First-principles data

r2SCAN+U gives Cs3Fe2W9O30 (space group P1) a theoretical minimum direct band gap of 0.98 eV.

DFT (r2SCAN) predicts that AlRuO4 (space group I41md) has a mean atomic volume of 9.8 Å³/atom.

DFT (r2SCAN) gives HfFe5 (space group F-43m) a mean atomic volume of 13.3 Å³/atom.

DFT (r2SCAN) predicts that ZrCuSiAs-type LaMnAsO has a calculated density of 6.15 g/cm^3 and a crystal binding energy relative to isolated atoms of 5.42 eV per atom.